Be₃ZnTe₄ (P4̄3m) / PET-MAD-S 1.6 (machine-learned potential) / longitudinal acoustic velocity (polycrystalline average): 4.361 km s⁻¹ / speed of sound (shear waves, polycrystal): 2.571 km s⁻¹ / Debye temperature derived from elastic moduli: 293.6 K
ZrVAt₆ (P3̄1m), neutral Zr-on-At antisite defect, 24-site supercell / HSE06+D3(BJ) (remark: doubtful: the run may have ended in a false, metastable or unconverged electronic or spin state) / theoretical largest Eg near the Fermi energy: 0.707 eV / theoretical HOMO-LUMO gap: 0.707 eV / total spin magnetic moment of the cell: 10 μ_B